First-principles data

GGA-PBE gives TaRuN (P4/nmm) a density of states N(E) averaged over approximately EF ± 0.4 eV of 0.690 states/eV per atom.